First-principles data

r²SCAN+U predicts that Cs3Tl2NpCl9 (P-3m1) has a Tl-site Vzz of -2.30 ×10²¹ V/m² and an EFG asymmetry parameter η at the Tl site of 0.00.